1. LuMg$_8$Rb$_2$Sb$_8$Y (C2/m): SevenNet-l3i5 (machine-learned potential) heat of formation -0.54 eV/atom
2. LiAgCO3 (P21): PBE (remark: doubtful: it includes the strain energy of another functional's geometry) heat of formation -1.28 eV/atom
3. titanium niobium germanide TiNbGe$_4$ (F222): PBEsol (remark: doubtful: it includes the strain energy of another functional's geometry) heat of formation -0.45 eV/atom
4. Al$_{12}$IrNi$_2$Rh$_6$Ru$_3$ (Fmm2): SevenNet-l3i5 (machine-learned potential) heat of formation -0.96 eV/atom
5. chalcopyrite zinc tin diphosphide (I-42d): PBEsol heat of formation -0.19 eV/atom; vs experiment: formation enthalpy = -86.6 kJ/mol
6. A15 vanadium-gallium (Pm-3n): SevenNet-0 (machine-learned potential) heat of formation -0.18 eV/atom
7. hexagonal La2O3 (P-3m1): PBE+D3 heat of formation -3.44 eV/atom; vs experiment: formation enthalpy = -3.71 eV/atom (298 K)
8. ordered Hf$_{0.5}$Ti$_{0.5}$Si$_2$ (Amm2): PET-OMat-S (machine-learned potential) heat of formation -0.55 eV/atom
9. As$_4$I$_3$P$_3$ (Cm), sheet, 1L nanosheet: PET-OMat-S+D3(BJ) (machine-learned potential) heat of formation 0.02 eV/atom
10. Al6WO12 (R-3): TPSS (remark: doubtful: it includes the strain energy of another functional's geometry) heat of formation -2.79 eV/atom
11. zinc cadmium manganese telluride ZnCd$_2$Mn$_3$Te$_6$ (P312): SevenNet-l3i5 (machine-learned potential) (remark: not the ground state) heat of formation -0.15 eV/atom
12. indium scandium aluminum oxide InScAl$_2$O$_6$ (P2$_1$/c): r2SCAN heat of formation -2.87 eV/atom